Computed values

- TiAl2 [Cmmm]: PW91 N(E) within ~0.2 eV of E_F 0.443 states/eV per atom
- 1T-TaS₂, 2D form, 1 monolayer: rev-vdW-DF2 N(E) within ~0.2 eV of E_F 0.503 states/eV per atom
- B20 MnSi [P213], (001) surface, 4.5 Å film: WC N(E) within ~0.2 eV of E_F 0.628 states/eV per atom, spin polarization near the Fermi level -26.74 %, highest spin moment of any atom 2.667 μB
- NiFe₂, (101̄0)-oriented film, approximately 10 Å thick, {211} in cubic notation: AM05 N(E) within ~0.2 eV of E_F 1.112 states/eV per atom, spin polarization near the Fermi level -61.82 %, highest spin moment of any atom 2.868 μB
- EuGe2-type BaSi₂, (112̄0) face, 10.1 Å thick film: RPBE+D3 N(E) within ~0.2 eV of E_F 0.315 states/eV per atom
- tetragonal BiPb [P4/mmm]: PBE N(E) within ~0.2 eV of E_F 0.528 states/eV per atom, average band velocity magnitude at E_F 11.02 10⁵ m/s
- trigonal NaKGe₇ [P3m1]: r²SCAN (remark: doubtful) N(E) within ~0.2 eV of E_F 0.270 states/eV per atom
- rhombohedral Al₂Ga₂PdGe [R3m]: PBEsol N(E) within ~0.2 eV of E_F 0.300 states/eV per atom
- hexagonal PdBi [P6₃/mmc], (112̄0) face, 8.5 Å thick film: WC (remark: doubtful) N(E) within ~0.2 eV of E_F 0.570 states/eV per atom
- monoclinic ordered Zr₀.₂₅Ti₀.₇₅N [C2/m], (010) face, 7.7 Å thick film: LDA N(E) within ~0.2 eV of E_F 0.530 states/eV per atom
- NbTa₂N₃, (101̄0)-oriented film, ~14 Å thick, indexed on the ordered crystal's axes: LDA N(E) within ~0.2 eV of E_F 0.404 states/eV per atom
- rhombohedral InBAsBi [R3m]: r²SCAN N(E) within ~0.2 eV of E_F 0.047 states/eV per atom
- tetragonal InAu [P4/mmm], (110) face, 10.4 Å thick film: WC (remark: doubtful) N(E) within ~0.2 eV of E_F 0.295 states/eV per atom
- monoclinic ZrHf₂S₅Te [Cm], 2D form, 1 monolayer: LDA N(E) within ~0.2 eV of E_F 0.122 states/eV per atom
- orthorhombic Mo₂Ti₂CN [Imm2], (100) face, 6.3 Å thick film: r²SCAN N(E) within ~0.2 eV of E_F 0.941 states/eV per atom
- PtCoO2 [R-3m], (11-20) surface, 5.7 Å film: r2SCAN+rVV10 N(E) within ~0.2 eV of E_F 0.390 states/eV per atom